formula; system; theory; remark; result
vitreous Hf₂Si₂O₅N₂; reaction Hf-O + NH3 → Hf-NH2 + H-O of one molecule with one Hf-O bond, attack on Hf (linked to 5 O, 1 N) with O leaving (linked to 1 Si, 2 Hf, at 84° and 131° to the breaking bond), for one representative linkage of 2.03 Å; r2SCAN on r2SCAN+rVV10 geometries; "barely checked against measurements; a learned potential made the glass; other bonds change too; probably about 0.2 eV too low, to judge by coupled cluster on molecules; the search is unsure in glasses with a metal; the attacked bond doesn't fully break"; E(TS) − E(free molecule) − E(empty glass) 2.18 eV
vitreous Y₂O₃; reaction Y-O + NH3 → Y-NH2 + H-O of one molecule with one Y-O bond, one bond chosen for a low-lying TS, d(Y–O) = 2.19 Å, ∠Y–O–Y = 113° and 124° from this bond, 6 O on the attacked Y, 3 Y on the leaving O; rev-vdW-DF2 on r2SCAN+rVV10 geometries; "barely checked against measurements; a learned potential made the glass; other bonds change too; probably about 0.2 eV too low, to judge by coupled cluster on molecules; the search is unsure in glasses with a metal; the attacked bond doesn't fully break; includes a lasting rearrangement of the glass"; E(TS) − E(free molecule) − E(empty glass) 0.06 eV
β-Si₃N₄(101̄0) with 4.5 × 10¹⁴ NH₂/cm² and 4.5 × 10¹⁴ NH/cm²; etch step (*N)3Si(NH2) + HCl(g) → (*N)3SiCl + NH3(g) (HCl replacing NH2), simulation cell of 1.32 nm²; HSE06-D3(BJ)//r2SCAN+rVV10; "r2SCAN+rVV10 missed its lab check on barriers; a higher saddle may lie on the way; a lower path may exist; the saddle covers only a later part of the step"; transition-state energy relative to the separated reactants -0.14 eV
clean amorphous Al₂O₃ surface; ligand transfer O* + NbCl5 → O-NbCl4* + Cl*, which hands Cl to a top Al atom (originally bonded to 3 O), surface area of 1.11 nm² per cell; ωB97M-V//r2SCAN+rVV10; "not checked against measurements; a higher saddle may lie on the way; one patch of a glass that a learned potential made"; "transition-state energy relative to the separated reactants -2.08 eV; backward reaction barrier 0.35 eV"
vitreous GeO₂; reaction Ge-O + HCl → Ge-Cl + H-O of one molecule with one Ge-O bond, one representative site, d(Ge–O) = 1.75 Å, ∠Ge–O–Ge = 126°, attacked Ge bound to 4 O, leaving O to 2 Ge; PBE0-D3(BJ) on r2SCAN+rVV10 geometries; "barely checked against measurements; a learned potential made the glass; probably about 0.2 eV too low, to judge by coupled cluster on molecules; the highest of 2 saddles"; "E(TS) − E(free molecule) − E(empty glass) 0.77 eV; energy barrier relative to the most stable pre-reaction complex at the bond 1.10 eV"
α-cristobalite SiO₂(101) with a single-silanol surface concentration of 4.9 × 10¹⁴ cm⁻²; "reaction Mg-O-H* + AlMe3 → Mg-O-AlMe2* + CH4 (next cycle's ligand exchange; following O-H* + MgCp2 → O-Mg(C5H5)* + CpH and then O-Mg(C5H5)* + H2O → O-Mg(OH)* + CpH; the grafted Mg is bonded to two O and one OH of the surface), in-plane supercell area of 1.63 nm²"; RPBE//r2SCAN+rVV10; "r2SCAN+rVV10 missed its lab check on barriers; the reference surface relaxed to a lower form; the starting fragment isn't quite the equation's; the surface rearranged as it relaxed"; "transition-state energy relative to the separated reactants 0.40 eV; E(TS) − E(adsorbed products) 1.35 eV"
amorphous Ta2O5; reaction Ta-O + CH3OH → Ta-OCH3 + H-O of one molecule with one Ta-O bond, at one 2.11 Å bond picked as typical, with the attacked Ta bonded to 6 O, and the leaving O to 3 Ta at angles of 104° and 127° to the bond; r2SCAN on r2SCAN+rVV10 geometries; "barely checked against measurements; a learned potential made the glass; other bonds change too; probably about 0.2 eV too low, to judge by coupled cluster on molecules; the search is unsure in glasses with a metal; the attacked bond doesn't fully break; includes a lasting rearrangement of the glass"; E(TS) − E(free molecule) − E(empty glass) 2.63 eV
hydroxylated (0001) surface of hexagonal La₂O₃ with 10.0 OH groups per nm²; reaction O-H* + TaCl5 → O-TaCl4* + HCl (first ligand exchange), A = 1.20 nm² per surface cell; ωB97M-V//r2SCAN+rVV10; "r2SCAN+rVV10 missed its lab check on barriers; a higher saddle may lie on the way; the saddle covers only a later part of the step; the saddle may be that of another motion"; transition-state energy relative to the separated reactants -2.69 eV
Ge(100)-(2×1):Cl with one Cl on each dimer atom; etch step Br(g) → Br (on the site's own Ge), with none of the surface's bonds parted (the first reaction of Br• near the Ge-Ge dimer bond of (*Ge)2(*GeCl)GeCl), surface area of 1.28 nm² per cell; r2SCAN+rVV10; "this method missed its lab check on barriers; a barrierless path may exist; another bond may react more easily; its electronic state is in doubt; semilocal DFT tends to lower or remove radicals' barriers; the etchant has already bound at the start; the saddle may be that of another motion; without the halogen atom's spin-orbit coupling"; transition-state energy relative to the separated reactants -0.86 eV
vitreous La₂Hf₂O₇; reaction Hf-O + NH3 → Hf-NH2 + H-O of one molecule with one Hf-O bond, reaction at Hf in 6-fold O coordination, cleaving a representative 2.02 Å bond to O that is linked to 2 Hf and 1 La at 104° and 138° to the cleaved bond; rev-vdW-DF2 on r2SCAN+rVV10 geometries; "barely checked against measurements; a learned potential made the glass; other bonds change too; probably about 0.2 eV too low, to judge by coupled cluster on molecules; the search is unsure in glasses with a metal; the attacked bond doesn't fully break"; E(TS) − E(free molecule) − E(empty glass) 2.29 eV
vitreous InGaZnO₄; reaction Zn-O + H2S → Zn-SH + H-O of one molecule with one Zn-O bond, lowest obtained in a survey of bonds of the same type; r2SCAN on r2SCAN+rVV10 geometries; "barely checked against measurements; a learned potential made the glass; probably about 0.2 eV too low, to judge by coupled cluster on molecules; the search is unsure in glasses with a metal; the molecule may have easier ways to react; the attacked bond doesn't fully break"; E(TS) − E(free molecule) − E(empty glass) 1.64 eV
amorphous GeSe2; reaction Se-Se + CH3OH → Se-OCH3 + H-Se of one molecule with one Se-Se bond, at one 2.35 Å bond picked as typical, with the attacked Se bonded to 1 Se and 1 Ge, and the leaving Se to 1 Se and 1 Ge at an angle of 97° to the bond; PBE0-D3(BJ) on r2SCAN+rVV10 geometries; "barely checked against measurements; a learned potential made the glass; probably about 0.2 eV too low, to judge by coupled cluster on molecules; includes a lasting rearrangement of the glass"; E(TS) − E(free molecule) − E(empty glass) 2.11 eV
amorphous carbon-doped silicon oxide (SiCOH) with a methyl/Si molar ratio of one third (represented by Si₃₀C₁₀O₅₅H₃₀); reaction Si-CH3 + H2S → Si-SH + CH4 of one molecule with one Si-CH3 bond, at one 1.84 Å Si–C linkage selected for a low-energy final state, target Si bonded to 3 O and 1 C, leaving C to 3 H and 1 Si, with Si–C–X angles of 110°, 111° and 112°; rev-vdW-DF2 on r2SCAN+rVV10 geometries; "barely checked against measurements; the glass is a bond-switching model; probably about 0.2 eV too low, to judge by coupled cluster on molecules"; "E(TS) − E(free molecule) − E(empty glass) 2.17 eV; energy barrier relative to the most stable pre-reaction complex at the bond 2.64 eV"
amorphous Al3O3N; reaction Al-O + NH3 → Al-NH2 + H-O of one molecule with one Al-O bond, at one 1.77 Å bond picked as typical, with the attacked Al bonded to 3 O and 1 N, and the leaving O to 3 Al at angles of 112° and 114° to the bond; r2SCAN on r2SCAN+rVV10 geometries; "barely checked against measurements; a learned potential made the glass; other bonds change too; probably about 0.2 eV too low, to judge by coupled cluster on molecules; the search is unsure in glasses with a metal; the attacked bond doesn't fully break; a higher saddle may lie on the way"; E(TS) − E(free molecule) − E(empty glass) 3.51 eV
bare Cu2O(111); reaction InMe3 → InMe2* + Me* (dissociative adsorption), in-plane supercell area of 1.24 nm²; r2SCAN+rVV10; "this method missed its lab check on barriers; a lower path may exist; the reference surface relaxed to a lower form; the surface rearranged as it relaxed"; "transition-state energy relative to the separated reactants -1.65 eV; ΔE‡_rev 0.30 eV"
porous organosilicate glass (SiCOH) with two methyl groups to three Si (modelled as Si27C18O45H54); reaction Si-CH3 + CH3OH → Si-OCH3 + CH4 of one molecule with one Si-CH3 bond, at one 1.85 Å bond picked for a low product, with the attacked Si bonded to 3 O and 1 C, and the leaving C to 3 H and 1 Si at angles of 111°, 111° and 112° to the bond; PBE0-D3(BJ) on r2SCAN+rVV10 geometries; "barely checked against measurements; the glass is a bond-switching model; probably about 0.2 eV too low, to judge by coupled cluster on molecules"; "E(TS) − E(free molecule) − E(empty glass) 1.95 eV; energy barrier relative to the most stable pre-reaction complex at the bond 2.37 eV"
vitreous Zn₂SiO₄; reaction Si-O + NH3 → Si-NH2 + H-O of one molecule with one Si-O bond, reaction at Si in 4-fold O coordination, cleaving a representative 1.61 Å bond to O that is linked to 1 Si and 2 Zn at 108° and 143° to the cleaved bond; r2SCAN on r2SCAN+rVV10 geometries; "barely checked against measurements; a learned potential made the glass; other bonds change too; probably about 0.2 eV too low, to judge by coupled cluster on molecules; the search is unsure in glasses with a metal; the attacked bond doesn't fully break"; E(TS) − E(free molecule) − E(empty glass) 2.20 eV
Si0.5Ge0.5(100)-(2×1), with one Cl on each dimer atom; etch step (*Ge)(*Si)(*SiCl)GeCl + Cl(g) → (*Ge)(*SiCl)GeCl2 + *Si• (Cl• breaking the Ge-Si back bond, from the Ge side), at a site where one Ge atom starts bonded to Cl at 2.16, Si at 2.41, Si at 2.47, Ge at 2.44 Å, 1.22 nm² cell; HSE06-D3(BJ)//r2SCAN+rVV10 with a ωB97M-V cluster correction; "r2SCAN+rVV10 missed its lab check on barriers; one random arrangement of the alloy; other bonds change too; semilocal DFT tends to lower or remove radicals' barriers; the saddle may be that of another motion; without the halogen atom's spin-orbit coupling"; transition-state energy relative to the separated reactants -0.06 eV
amorphous TiO2; reaction Ti-O + CH3OH → Ti-OCH3 + H-O of one molecule with one Ti-O bond, lowest found in a search over such bonds; r2SCAN on r2SCAN+rVV10 geometries; "barely checked against measurements; a learned potential made the glass; probably about 0.2 eV too low, to judge by coupled cluster on molecules; the search is unsure in glasses with a metal; the molecule may have easier ways to react; the attacked bond doesn't fully break"; E(TS) − E(free molecule) − E(empty glass) 0.59 eV
amorphous GeSe; reaction Ge-Ge + HF → Ge-F + H-Ge of one molecule with one Ge-Ge bond, at one 2.55 Å bond picked as typical, with the attacked Ge bonded to 2 Se and 2 Ge, and the leaving Ge to 3 Se and 1 Ge at angles of 105°, 115° and 132° to the bond; rev-vdW-DF2 on r2SCAN+rVV10 geometries; "barely checked against measurements; a learned potential made the glass; probably about 0.2 eV too low, to judge by coupled cluster on molecules"; "E(TS) − E(free molecule) − E(empty glass) 1.16 eV; energy barrier relative to the most stable pre-reaction complex at the bond 0.79 eV"
silicon (amorphous, hydrogenated, 10 at.% H, cell formula H₁₂Si₁₀₈); reaction Si-H + H2S → Si-SH + H2 of one molecule with one Si-H bond, one selected 1.49 Å bond with a low TS, the attacked Si bonded to 1 H and 3 Si, the leaving H bonded to 1 Si; rev-vdW-DF2 on r2SCAN+rVV10 geometries; "barely checked against measurements; a learned potential made the glass; other bonds change too; some cells of the glass have a lower form; probably about 0.2 eV too low, to judge by coupled cluster on molecules"; E(TS) − E(free molecule) − E(empty glass) 1.00 eV